DFT results

PBE run on HgIn (space group R3̄m) finished: DOS within ~0.2 eV of E_F = 0.441 states/eV per atom, Fermi velocity averaged over the Fermi surface = 11.89 10⁵ m/s, Drude ħω_p (rms average over x, y and z) = 8.347 eV, in-plane Drude plasma frequency = 8.064 eV, c-axis Drude plasma frequency = 8.887 eV, direction-averaged resistivity scaling figure of merit (ρ_0λ) = 9.410 10⁻¹⁶ Ω m²
r2SCAN run on Pt₂Pd₂GeSi₃ (space group Pm), uniaxial [001] strain of +3% finished: DOS within ~0.4 eV of E_F = 0.266 states/eV per atom, strain-induced change in total energy = 7.206 meV per atom, applied uniaxial stress (σ > 0 for tension) = 4.883 GPa
PBEsol run on TaNbC (space group P3m1) finished: volume per atom = 14 Å3/atom
AM05 run on ScAlN₂ (space group P4/mmm) finished: calculated band gap = 0.6 eV
B3LYP run on InGaSeTe (space group R3m), +1.5% biaxial strain in the (0001) plane (remark: doubtful: the step to a band edge, which was taken from another method's bands, may not hold here) finished: calculated lowest direct bandgap = 0.366 eV
PBEsol run on Al₂TaVO₈ (space group P2) finished: volume per atom = 10 Å3/atom
PBE run on TiTaRuCo (space group P4mm), (110)-plane biaxial strain: +3% finished: strain perpendicular to the (110) plane = -2.886 %
rigid-ion Morse (force field) run on CoNiO₂ (space group R3̄m), (0001)-plane biaxial strain: -2.4% finished: strain-induced change in total energy = 13.01 meV per atom, avg. in-plane stress (+ = tension) = -9.652 GPa